Relaxed structures from a DFT study of an N vacancy near the interface of Si3N4 on the polar faces of GaN

They can include metastable forms and reference structures, such as a clean host or a free molecule. Learned potentials proposed many of the starting structures, and made any amorphous part.

A periodic cell (Ga150H42N291Si100, net moment 1 μB), relaxed in HSE06:
583
Lattice="11.0371 11.4701 0 -11.9201 11.4701 0 -0.2932 -0.2245 23.9293" pbc="T T T"
H -4.201 10.273 0.017
N -1.728 12.661 0.422
N -1.275 1.231 0.5
N -0.363 18.055 0.534
N 0.008 6.577 0.601
N -2.292 4.393 0.71
N -2.698 15.839 0.673
N 5.67 16.406 0.741
N 2.191 8.841 0.85
N -0.922 9.6 0.799
N -7.15 11.065 0.78
N -4.904 13.415 0.816
N 6.615 13.433 0.834
N 3.436 14.124 0.788
N 0.355 14.994 0.816
N -5.756 16.428 0.765
N 1.751 20.301 0.843
N -1.336 21.081 0.801
N 0.781 3.539 0.881
N 3.076 5.754 0.891
N -3.173 7.331 0.935
N -6.198 8.053 0.898
N 5.3 8.058 0.92
N 7.486 10.376 0.926
N 4.401 11.156 0.93
N -10.206 11.885 0.875
N 1.281 11.875 0.895
N -8.052 14.164 0.855
N 2.636 17.216 0.87
N -3.571 18.797 0.905
N -4.041 10.381 1.006
Ga -3.151 13.935 1.237
Ga -2.223 10.946 1.314
Ga 9.279 10.943 1.335
Ga 8.337 13.969 1.298
Ga -1.743 19.284 1.344
Ga 0.443 1.66 1.411
Ga 4.778 6.259 1.408
Ga 1.802 7.017 1.361
Ga -1.345 7.814 1.379
Ga 0.869 10.151 1.397
Ga -5.365 11.721 1.448
Ga -0.015 13.114 1.358
Ga -6.2 14.628 1.419
Ga 5.271 14.596 1.413
Ga 2.178 15.508 1.43
Ga -0.93 16.305 1.404
Ga 4.322 17.708 1.417
Ga 1.37 18.472 1.374
Ga 0.431 21.631 1.402
Ga 2.609 4.067 1.486
Ga -0.519 4.845 1.458
Ga -3.648 5.538 1.456
Ga 7.031 8.606 1.519
Ga -7.54 9.317 1.499
Ga 3.955 9.349 1.463
Ga 6.184 11.728 1.477
Ga 2.968 12.343 1.498
Ga -8.516 12.352 1.468
Ga -4.04 17.001 1.453
Ga -4.467 8.598 1.562
N -2.655 2.497 3.302
N -1.369 7.83 3.331
N -2.247 10.923 3.296
N 9.247 10.924 3.309
N -0.076 13.196 3.337
N -3.107 13.96 3.263
N -0.932 16.284 3.326
N -1.793 19.298 3.306
N 0.378 1.726 3.372
N 2.586 3.987 3.425
N -0.501 4.814 3.369
N -3.601 5.532 3.378
N 4.835 6.302 3.386
N 1.704 7.076 3.354
N 7.035 8.606 3.435
N -7.554 9.35 3.416
N 3.929 9.356 3.414
N 0.825 10.104 3.374
N -5.373 11.652 3.401
N 6.149 11.653 3.429
N -8.426 12.405 3.417
N 3.049 12.411 3.44
N -6.249 14.719 3.376
N 5.227 14.709 3.37
N 2.149 15.449 3.384
N -4.023 17.005 3.372
N 4.386 17.771 3.384
N 1.267 18.543 3.353
N 0.394 21.578 3.375
N -4.467 8.599 3.465
Ga 0.821 3.498 4.02
Ga -2.259 4.261 4.002
Ga 3.043 5.799 3.978
Ga -0.036 6.591 4.023
Ga -3.124 7.319 4.02
Ga 5.251 8.079 4.035
Ga 2.147 8.851 4.016
Ga -0.937 9.634 3.979
Ga -4.009 10.414 4.005
Ga 7.488 10.405 4.022
Ga 4.377 11.142 4.043
Ga -10.216 11.904 4.004
Ga 1.252 11.904 3.984
Ga -1.817 12.693 3.987
Ga 9.67 12.691 4.014
Ga -4.891 13.454 3.954
Ga 6.594 13.453 3.974
Ga -8.001 14.193 4.037
Ga 3.473 14.192 4.037
Ga 0.38 14.962 3.985
Ga -2.691 15.723 3.974
Ga -5.801 16.491 4.018
Ga 5.668 16.48 4.022
Ga 2.594 17.253 3.972
Ga -0.479 18.052 4.011
Ga -3.553 18.794 4.006
Ga 1.696 20.315 4.026
Ga -1.368 21.098 3.981
Ga -6.239 8.068 4.059
Ga -7.117 11.144 4.061
N -2.259 4.27 5.949
N 3.032 5.799 5.946
N -0.949 9.641 5.937
N -4.908 13.452 5.928
N 6.575 13.453 5.943
N 0.372 14.977 5.943
N -2.7 15.741 5.928
N 2.582 17.267 5.94
N -1.383 21.108 5.942
N -1.376 1.214 5.974
N 0.818 3.504 5.971
N -0.061 6.576 5.967
N -3.135 7.335 5.959
N -6.249 8.088 5.991
N 5.243 8.089 5.979
N -9.343 8.867 5.973
N 2.14 8.868 5.969
N -4.021 10.407 5.956
N 7.47 10.402 5.972
N -7.13 11.152 6.003
N 4.36 11.155 5.995
N -10.223 11.918 5.974
N 1.25 11.922 5.959
N -1.826 12.689 5.951
N -8.01 14.207 5.986
N 3.467 14.211 5.983
N -5.796 16.497 5.961
N 5.677 16.495 5.963
N -0.504 18.046 5.958
N -3.569 18.808 5.951
Ga 0.389 1.725 6.635
Ga -2.708 2.485 6.595
Ga 2.587 4.022 6.604
Ga -0.492 4.785 6.597
Ga -3.593 5.547 6.566
Ga 4.793 6.299 6.593
Ga 1.721 7.078 6.586
Ga -1.373 7.871 6.595
Ga -4.472 8.619 6.572
Ga 7.011 8.615 6.58
Ga -7.582 9.365 6.611
Ga 3.909 9.365 6.596
Ga -10.664 10.143 6.627
Ga 0.814 10.144 6.608
Ga -2.26 10.907 6.604
Ga 9.226 10.901 6.623
Ga -5.355 11.675 6.595
Ga 6.129 11.67 6.599
Ga -8.466 12.431 6.627
Ga 3.014 12.425 6.606
Ga -0.059 13.197 6.609
Ga -3.154 13.96 6.579
Ga -6.239 14.712 6.593
Ga 5.238 14.706 6.593
Ga 2.137 15.488 6.593
Ga -0.937 16.254 6.584
Ga -4.031 17.021 6.562
Ga 4.342 17.762 6.592
Ga 1.271 18.548 6.589
Ga -1.815 19.34 6.602
N -2.72 2.494 8.547
N -0.488 4.79 8.547
N -3.602 5.565 8.501
N -6.699 6.291 8.539
N 4.785 6.294 8.545
N 1.714 7.082 8.526
N -1.376 7.904 8.543
N -4.487 8.628 8.515
N 6.994 8.63 8.525
N 3.898 9.359 8.538
N -3.171 13.977 8.533
N -6.258 14.714 8.546
N 5.224 14.705 8.543
N 2.127 15.492 8.55
N -0.938 16.27 8.538
N -4.049 17.046 8.502
N 1.263 18.563 8.533
N 0.389 1.728 8.607
N 2.577 4.022 8.563
N -7.596 9.36 8.55
N -10.668 10.149 8.6
N 0.809 10.15 8.578
N -2.274 10.915 8.563
N 9.214 10.908 8.584
N -5.379 11.668 8.556
N 6.109 11.664 8.564
N -8.478 12.44 8.582
N 3.006 12.436 8.563
N -0.063 13.206 8.581
N -1.82 19.377 8.554
Ga -2.275 4.299 9.124
Ga -5.357 5.018 9.141
Ga -0.058 6.604 9.131
Ga -3.148 7.356 9.115
Ga -6.252 8.087 9.126
Ga 5.232 8.084 9.143
Ga -2.726 15.781 9.123
Ga -0.508 18.078 9.144
Ga -3.594 18.832 9.132
Ga -1.392 1.227 9.201
Ga 0.834 3.517 9.243
Ga 3.013 5.804 9.201
Ga -9.353 8.861 9.225
Ga 2.136 8.857 9.186
Ga -4.044 10.401 9.179
Ga 7.441 10.397 9.195
Ga -7.165 11.144 9.172
Ga 4.319 11.141 9.168
Ga -1.845 12.705 9.179
Ga 6.549 13.447 9.189
Ga -4.936 13.453 9.183
Ga -8.026 14.226 9.218
Ga 3.449 14.221 9.198
Ga 0.378 14.993 9.224
Ga -5.8 16.496 9.163
Ga 2.559 17.276 9.183
Ga -0.944 9.681 9.266
Ga -10.216 11.913 9.288
Ga 1.259 11.922 9.25
Ga -1.378 21.147 9.293
N -2.287 4.338 11.046
N -0.075 6.641 11.049
N -3.147 7.379 11.03
N -2.747 15.836 11.047
N -1.419 1.245 11.143
N -5.351 4.991 11.087
N -6.25 8.062 11.061
N 5.238 8.055 11.082
N 2.142 8.831 11.128
N -4.071 10.4 11.147
N -7.216 11.099 11.108
N 4.275 11.1 11.11
N -1.882 12.733 11.118
N -5.797 16.469 11.119
N 2.541 17.29 11.125
N -0.528 18.126 11.069
N -3.597 18.869 11.051
N 0.823 3.535 11.24
N 2.998 5.812 11.15
N -9.353 8.842 11.188
N 7.423 10.402 11.168
N 1.261 11.922 11.225
N -4.948 13.439 11.15
N 6.542 13.436 11.162
N -8.037 14.237 11.176
N 3.439 14.238 11.154
N 0.36 15.019 11.218
N -0.951 9.751 11.293
N -10.21 11.903 11.272
N -1.378 21.217 11.332
Ga -0.526 4.873 11.643
Ga -0.987 16.356 11.648
Ga -2.711 2.566 11.696
Ga -3.618 5.617 11.692
Ga -6.696 6.265 11.661
Ga 4.784 6.269 11.728
Ga -1.4 7.905 11.729
Ga -4.495 8.59 11.687
Ga 6.977 8.602 11.732
Ga -7.565 9.29 11.742
Ga 3.911 9.288 11.734
Ga -5.461 11.634 11.712
Ga 6.028 11.629 11.724
Ga -3.173 14.058 11.681
Ga 5.21 14.698 11.748
Ga -4.073 17.119 11.724
Ga 1.66 7.068 11.795
Ga -2.378 11.02 11.846
Ga 3.034 12.44 11.836
Ga -0.109 13.198 11.812
Ga -6.268 14.699 11.779
Ga 1.21 18.531 11.821
Ga -1.86 19.382 11.764
Ga 0.347 1.722 11.854
Ga 2.595 4.066 11.931
Ga 0.917 10.113 11.917
Ga 9.12 11.007 11.87
Ga -8.437 12.443 11.854
Ga 2.138 15.536 11.881
Ga -10.567 10.115 12.019
H 0.219 1.522 13.399
H 3.325 12.603 13.42
H -0.28 13.037 13.355
N -2.508 2.944 13.547
N -6.491 6.121 13.548
N -5.868 11.474 13.541
H -8.164 12.613 13.454
N -3.072 14.483 13.529
N -0.685 5.195 13.575
N -3.417 5.74 13.604
N 4.995 6.131 13.632
N -1.513 7.793 13.629
N -4.524 8.263 13.571
N 6.941 8.345 13.64
N 5.679 11.48 13.568
N -1.184 16.709 13.58
N -3.889 17.308 13.646
N 1.372 7.163 13.713
N -7.464 8.689 13.739
N 4.027 8.711 13.726
N 0.908 18.62 13.746
N -1.98 19.333 13.676
N 2.936 4.293 13.815
N 1.543 9.865 13.796
N 2.458 15.789 13.755
N -2.97 11.524 13.885
N -6.378 14.614 13.866
N 5.118 14.631 13.852
H -0.023 4.529 14.001
N -9.962 9.83 14
N 8.585 11.473 13.967
H -0.515 16.051 14.002
Si -2.321 4.568 14.066
Si -3.118 7.379 14.117
H -7.254 9.623 14.121
H 4.232 9.649 14.1
H -5.405 14.843 14.094
H 6.08 14.917 14.062
Si -2.832 16.094 14.074
Si -6.022 7.618 14.166
Si 5.454 7.649 14.235
Si -3.579 18.938 14.208
Si -0.227 6.827 14.254
Si 4.058 16.16 14.296
Si -0.714 18.337 14.275
Si 2.336 8.391 14.441
H -2.197 11.061 14.446
H -0.041 14.206 14.398
Si -7.381 16.135 14.37
H 0.446 2.653 14.489
H 9.32 10.972 14.512
Si 5.184 12.839 14.549
Si 1.899 19.82 14.49
Si -4.564 11.197 14.605
Si -6.387 12.803 14.562
Si 6.963 11.186 14.661
Si -3.165 13.227 14.666
Si 8.416 13.194 14.717
Si 0.783 10.676 15.015
N 0.075 14.916 15.125
N 0.544 3.413 15.164
Si 1.704 15.411 15.23
Si 2.16 3.927 15.284
Si -10.632 10.597 15.304
N -4.727 12.857 15.274
N 6.826 12.875 15.278
N 1.047 12.336 15.368
N -0.916 10.766 15.456
N -10.449 12.272 15.574
N -2.268 4.341 15.737
N -2.765 15.85 15.739
N -1.295 22.124 15.741
N -3.076 7.762 15.824
N -1.884 13.374 15.829
N 2.918 14.247 15.768
N -1.388 1.863 15.944
N -5.833 7.645 15.877
N -4.915 10.16 15.898
N -7.31 11.921 15.9
N 4.226 12.038 15.884
N -8.586 14.211 15.869
N -3.528 19.361 15.946
N -0.38 6.762 16.006
N 5.632 7.708 15.952
N 6.611 10.265 16.049
N 4.197 16.383 16.011
N -0.87 18.27 16.03
N 2.734 8.096 16.124
Si -0.589 12.347 16.136
Si -1.359 14.975 16.13
N -7.229 16.292 16.105
Si -0.86 3.491 16.19
Si 2.547 12.68 16.157
N 2.318 19.504 16.179
Si -0.147 0.808 16.345
H -2.463 5.124 16.343
Si -8.93 12.65 16.304
N 1.94 5.27 16.418
Si -4.473 8.562 16.404
H -2.927 16.627 16.364
N 1.495 16.698 16.42
N 1.127 10 16.548
Si 6.955 8.636 16.564
Si -1.701 7.541 16.817
H 6.201 13.753 16.787
Si 4.141 14.872 16.815
Si -7.136 7.911 16.888
Si 4.263 7.97 16.911
N -10.246 10.015 16.948
Si -6.241 10.846 16.894
Si 5.206 10.94 16.918
Si -2.16 19.046 16.936
Si -7.407 14.803 16.997
Si -0.469 10.228 17.071
H -5.547 13.5 17.056
Si 0.038 17.21 17.134
Si 3.432 5.396 17.209
Si 0.521 5.813 17.212
Si 2.987 16.835 17.215
Si 2.42 9.433 17.406
N 4.176 9.662 17.361
Si -0.859 21.666 17.351
N -7.264 9.56 17.515
N 5.499 14.113 17.451
N -0.395 4.221 17.642
Si -8.997 9.148 17.607
N -0.877 15.674 17.586
N -1.3 8.946 17.706
N -6.259 13.804 17.725
H -4.588 6.038 17.799
N -0.622 11.81 17.82
N 2.112 12.756 17.808
N -9.348 12.821 17.952
H -5.126 17.572 17.979
N -1.697 20.398 17.984
N -0.246 0.29 18.085
N -2.002 6.455 18.092
N 4.001 6.701 18.116
N -4.423 8.741 18.122
N -5.113 11.561 18.138
H 1.314 12.186 18.072
N -2.528 17.869 18.113
N 3.618 18.141 18.097
N 3.485 4.005 18.226
N 3.167 15.385 18.16
N 6.886 8.843 18.31
N 6.1 11.659 18.384
H -9.838 12.061 18.396
H -3.075 13.547 18.507
N 0.196 18.185 18.564
N 0.681 6.862 18.681
Si -3.475 6.02 18.764
Si -4.135 10.345 18.834
Si 5.546 13.221 18.91
Si 2.407 14.044 18.872
Si -3.983 17.487 18.902
Si -9.251 14.19 18.969
Si -1.848 15.307 19.039
Si -1.382 3.903 19.078
Si 7.071 10.388 19.081
Si -6.022 12.707 19.138
N -2.243 13.629 19.088
N -1.823 2.223 19.253
N -9.366 8.811 19.346
Si -1.505 12.09 19.34
Si -1.287 17.858 19.339
N -3.057 4.491 19.378
Si -0.85 6.562 19.409
Si -1.392 9.288 19.398
N -2.524 10.662 19.383
N -3.527 15.896 19.385
Si -1.109 0.689 19.546
H -2.764 2.252 19.637
Si -4.974 8.107 19.694
Si 1.908 10.062 19.654
Si -1.76 20.675 19.693
Si 4.266 6.106 19.798
N 0.094 9.945 19.846
N 8.907 10.627 19.785
N 3.854 13.398 19.764
Si 3.846 17.734 19.817
N -6.944 11.365 19.949
Si 1.179 18.698 19.94
N 1.286 2.965 20
Si 6.446 8.157 19.977
N 3.819 10.459 20.05
N 1.191 14.436 20.029
N -0.876 16.328 20.046
N -0.501 5.004 20.084
N -8.097 13.731 20.133
N -3.97 6.839 20.226
N -6.45 16.27 20.152
N 4.982 16.341 20.176
N 2.157 17.294 20.244
Si 1.604 7.119 20.256
N -6.571 7.896 20.267
N -1.58 7.852 20.29
N -4.83 9.732 20.294
N 6.153 14.06 20.278
N -1.866 19.115 20.293
N 2.553 5.679 20.369
N 4.895 7.637 20.4
N 2.365 8.563 20.41
N 1.726 11.754 20.399
N -5.487 13.864 20.37
Si -4.775 15.431 20.444
N -4.348 18.391 20.357
Si -4.338 4.229 20.46
N -9.766 11.746 20.525
N 6.662 9.766 20.627
Si -9.733 10.021 20.599
Si 0.819 16.055 20.6
N -0.446 21.322 20.621
Si 1.124 4.576 20.671
H -0.064 10.464 20.706
Si 3.38 11.898 20.714
Si 4.561 14.721 20.7
Si -6.681 9.718 20.8
Si -8.134 12.168 20.808
Si -6.982 14.758 20.777
Si 3.92 9.003 20.974
Si 0.751 12.962 21.03
Si 1.167 1.561 21.101
N -0.891 12.357 21.067
H -0.791 22.133 21.147
N -0.439 0.892 21.239
Si -2.77 7.389 21.45
Si 8.094 10.18 21.47
Si -3.037 18.79 21.472
N 0.345 18.777 21.585
H -0.213 19.628 21.565
N 0.567 7.246 21.708
H 0.232 8.2 21.672
N -8.316 9.847 21.681
Si -4.202 10.074 21.895
N -3.515 11.716 22.116
N 8.091 11.782 22.148
N -4.145 4.336 22.203
N -4.512 15.704 22.174
N -3.22 20.299 22.233
N -3.293 8.719 22.328
N 4.075 14.932 22.319
N 0.419 16.213 22.304
N 0.738 4.787 22.37
N -1.982 6.005 22.378
N -5.927 10.132 22.388
N 3.665 12.237 22.367
H -4.314 12.286 22.41
N -7.351 15.049 22.429
N -2.285 17.416 22.352
H -6.169 6.009 22.541
H 5.547 6.062 22.541
N -7.831 12.375 22.481
Si -2.064 12.672 22.456
N 1.249 13.637 22.545
N -1.752 14.445 22.505
Si -1.591 1.293 22.602
N 1.707 2.284 22.573
N -1.346 3.035 22.571
N 4.086 9.312 22.605
Si -0.249 6.156 22.734
H 7.229 12.012 22.651
Si -0.515 17.624 22.651
Si -2.902 15.8 22.829
Si -2.532 4.387 22.874
Si -6.087 16.146 22.946
Si 5.284 16.119 22.927
Si -7.402 10.799 22.962
Si 2.999 13.7 23.005
Si -0.016 14.74 23.024
Si 0.401 3.323 23.096
Si 4.426 10.843 23.128
Si -8.46 13.847 23.067
H -1.283 9.355 23.711
H -1.73 20.827 23.71
H -6.454 7.886 23.81
H 4.919 7.996 23.834
H 2.02 8.65 23.764
H 7.091 10.112 23.844
H -3.907 18.652 23.823
H 1.512 20.077 23.753
H -3.505 7.264 23.854
